First-principles data

When the reaction Si-H* + AlMe3 → Si-AlMe2* + CH4 (ligand exchange on a hydrogen-ended surface) on Si(100)-(2×1):H, one H per surface dimer atom (surface supercell of 1.18 nm²) is calculated with r2SCAN+rVV10, the zero-point correction to the activation barrier (from the adsorbed state) is -0.01 eV, the zero-point correction to the transition-state energy (relative to the separated reactants) is 0.03 eV, the zero-point correction to the adsorption energy before reaction is 0.04 eV and the zero-point correction to the reaction energy (from the separated reactants to the separated products) is 0.09 eV.